{"formula": "In2SeS", "sg": "P-3m1", "case": "-1.5% biaxial strain in the (0001) plane", "xc": "PBE+D3(BJ)", "out-of-plane strain ε⊥ for the (0001) orientation [%]": 1.003}
{"formula": "cadmium manganese telluride CdMnTe2", "sg": "Cm, #8", "xc": "HSE03", "magnetic moment per atom [μ_B/atom]": 0.00}
{"formula": "PtAu intermetallic", "sg": "Pm-3m, #221", "xc": "rSCAN", "density of states within about 0.2 eV of the Fermi energy [states/eV per atom]": 0.776, "mean magnitude of the group velocity on the Fermi surface [10⁵ m/s]": 4.521, "energy relative to the CuPt-type phase [meV atom⁻¹]": 94.55}
{"formula": "scandium thallium gallium selenide ScTl2GaSe4", "sg": "P2/m, #10", "xc": "PET-OMat-S (machine-learned potential)", "lowest optical phonon frequency at Γ (imaginary shown as negative) [cm-1]": -29.19}